When Li substituting for Sc in AlSc [Pm-3m] is calculated with r²SCAN, the Bader charge of Li is 0.84 e, the magnetic moment of Li is 0 μB, the relaxation volume is -5.8 Å³, the shortest Li-Al distance is 2.78 Å and the shortest Li-Sc distance is 3.39 Å.
We ran r²SCAN on an Li atom inserted into amorphous Ni50Zr50 (geometry-optimized from the largest cavities, site average) (remark: a learned potential made the glass) and found that its Bader charge of Li (at the easiest hop's saddle) is 0.80 e, its Bader volume of Li (at the easiest hop's saddle) is 3.0 Å³, its magnetic moment of Li (at the easiest hop's saddle) is 0 μB and its distance from Li to its nearest atom (at the easiest hop's saddle) is 2.33 Å.